Calculations on ReV (Imma) with SCAN yield an electronic DOS in a window of about ±0.2 eV centered on the Fermi energy of 0.484 states/eV per atom and an average electron speed at the Fermi level of 6.048 10⁵ m/s.
Calculations on Ge2Si (I4/mmm) with MACE-MPA-0 (machine-learned potential) (remark: doubtful) yield an elastic constant C11 of 54.72 GPa, an elastic constant C12 of 50.84 GPa and an elastic constant C44 of -6.72 GPa.